Computed values

We ran DFT-HSE06 on the fluorine–vacancy complex (F$_\text{O}$–V$_\text{O}$) in θ-Al$_{2}$O$_{3}$ (space group C2/m) (charge-state-specific ground-state geometry) (remark: not checked against measurements) and found that its lowest principal value of the elastic dipole (positive if it expands the crystal) (charge -1, Fermi level at the valence band top) is -4.2 eV, its middle principal value of the elastic dipole (positive if it expands the crystal) (charge -1, Fermi level at the valence band top) is 2.3 eV and its highest principal value of the elastic dipole (positive if it expands the crystal) (charge -1, Fermi level at the valence band top) is 12.8 eV.